Computed values

[r2SCAN+rVV10 shifted to the HSE06 gap] tetragonal KTlCl4 (space group I41/a): no(589 nm) = 1.86, refractive index along the c axis at 589 nm = 1.82
[r2SCAN+U] Sr2CuPdO4 (space group P4/mmm): Cu 3d orbital occupancy per atom = 9.2, centroid of the occupied Cu 3d PDOS (E_VBM = 0) = -4.78 eV, Pd 4d orbital occupancy per atom = 8.6, centroid of the occupied Pd 4d PDOS (E_VBM = 0) = -2.50 eV, O 2p orbital occupancy per atom = 5.2, centroid of the occupied O 2p PDOS (E_VBM = 0) = -2.89 eV
[DFT-r2SCAN] Mn2PuSe4 (space group Cmcm): Mn 3d orbital occupancy per atom = 5.3, mean energy of the filled manganese 3d states measured from the Fermi level = -3.52 eV, Pu 6d orbital occupancy per atom = 2.1, Pu 5f orbital occupancy per atom = 5.3, mean energy of the filled plutonium 5f states measured from the Fermi level = -1.07 eV, Se 4p orbital occupancy per atom = 4.7
[DFT-r2SCAN] tetragonal Mg2Au2In (space group P4/mbm): average volume per atom = 19 A^3/atom
[DFT-HSE06] orthorhombic Sr9Cr5O18 (space group Cmc21): theoretical band-gap energy = 2.0 eV
[DFT-HSE06] rhombohedral LiPb2GaCl6 (space group R3): theoretical band-gap energy = 3.7 eV
[r2SCAN+rVV10] orthorhombic RbGaCl4 (space group Pnma): ρ = 2.79 g/cm³
[r2SCAN+rVV10] tetragonal Y2AuSb4 (space group P-4m2): DOS at EF = 0.38 per eV per atom
[DFT-r2SCAN] rhombohedral Sc2AsS (space group R-3m): interband part of Im ε(ω) at a photon energy of 3 eV = 7.8, interband part of Im ε(ω) at a photon energy of 5 eV = 7.6
[r2SCAN+rVV10] Sr2ScAlTe5 (space group Cmc21): me* along a = 0.27 m₀, conduction-band effective mass along c = 0.90 m₀, electron effective mass along b = 3.0 m₀
[DFT-r2SCAN] Hf3Ir2PdAl3 (space group P-62m): DOS at EF = 0.49 per eV per atom
[r2SCAN+rVV10] monoclinic InSbTe3 (space group P21/m): absorptance averaged over the solar spectrum in the opaque limit = 49 %, visible transmittance T_vis at a film thickness of 10 nm = 18 %, hyperbolic bandwidth = 0.00 eV, average imaginary part of the interband relative permittivity (800–2500 nm) = 12
[r2SCAN+U] Mn2(HPO3)F2 (space group Pnma): Vzz(Mn) = 0.81 ×10²¹ V/m², asymmetry parameter η of the Mn EFG tensor = 0.84, absolute value of eQV_zz/h at the manganese nucleus = 6.45 MHz, highest nuclear quadrupole resonance frequency of manganese = 1.75 MHz, Vzz(H) = 1.75 ×10²¹ V/m², asymmetry parameter η of the H EFG tensor = 0.01
[DFT-r2SCAN] orthorhombic Sc4InSnN (space group Cmcm): Vzz(N) = 2.12 ×10²¹ V/m², asymmetry parameter η of the N EFG tensor = 0.01, absolute value of eQV_zz/h at the nitrogen nucleus = 1.05 MHz, highest nuclear quadrupole resonance frequency of nitrogen = 0.786 MHz
[DFT-r2SCAN] rhombohedral Mn2Pd4SnSb (space group R-3m): DOS at EF with SOC = 0.40 per eV per atom
[r2SCAN shifted to the HSE06 gap] monoclinic AgRuO4F (space group C2/m): refractive index at 589 nm for light polarized almost perpendicular to the bc plane = 2.26, 589 nm refractive index for polarization 8° off the c-axis = 2.89, refractive index nb at 589 nm = 3.51